crystal & space group & system & functional & work function [eV] \\
\hline
ScTi3N4 & Cmmm & (201) surface & DFT-r2SCAN & 2.50 \\
CoW$_3$B$_3$ & Cmcm & (130) surface plane, NSP calculation & DFT-r2SCAN & 4.88 \\
Al$_4$Mo$_2$Zr & I4/mmm & (001) surface plane & DFT-r2SCAN & 3.88 \\
Ag$_2$P$_3$O$_9$ & P6$_3$/mcm & (10-11) surface plane & DFT-r2SCAN & 7.78 \\
Pt$_5$Mg$_2$Ge & Cmmm & (111) surface plane & DFT-r2SCAN & 4.69 \\
ScTeSe$_4$ & C2/m & (100) surface plane & r2SCAN+rVV10 & 6.15 \\
Ti$_2$ScPN & Cmcm & (130) surface plane & DFT-r2SCAN & 3.49 \\
ZnPtCa & Pnma & (101) surface plane & DFT-r2SCAN & 2.86 \\
AlScY & Cmcm & (010) surface plane & DFT-r2SCAN & 3.46 \\
Ga$_3$Co$_2$Mn & P4/mmm & (111) surface plane & DFT-r2SCAN & 4.50 \\
PaAu2 & P6/mmm & (0001) surface & r2SCAN+rVV10 & 4.23 \\
MoTaTi & C2/m & (310) surface plane & r2SCAN+rVV10 & 4.77 \\